Calculated properties

PBEsol gives RhCu (P3m1) (on the lattice of AlCu) a resistivity from phonons at 300 K (in the basal plane) of 13.79 μΩ cm, a resistivity from phonons at 300 K (along c) of 19.13 μΩ cm, an electron-phonon coupling constant λ of 0.327 and an electrons' mean free path at 300 K of 5.566 nm.